ordered In0.5Ga0.5Se (space group P4/mmm, No. 123)
functional: HISS
volume: 23 Å³/atom

Fe3Ni13 (space group P-6m2, No. 187)
functional: PBEsol
lattice constant a: 4.926 Å
lattice constant c: 8.029 Å

La6CoZn2 (space group P-62m), Cd substituting for Zn, 1 in 6
functional: PET-MAD-S 1.6 (machine-learned potential)
substitution energy: -0.1 eV

IrCo2NiGa4 (space group R-3m, No. 166), (11-20) surface plane, 4.1 Å thin film
functional: HSE06
remark: doubtful
spin polarisation near the Fermi level: 13.97 %